Crystal; Symmetry; Method; Modulus of rigidity (G) [GPa]; Tensile modulus [GPa]; Poisson ratio (ν); Mass per unit volume [g/cm³]; Bulk modulus under hydrostatic loading [GPa]; Universal anisotropy index (5G_V/GR + KV/KR − 6)
Si(SeO3)2; P2_1/c, monoclinic; r²SCAN; 36.5; 89.9; 0.23; 3.96; 50.5; 3.5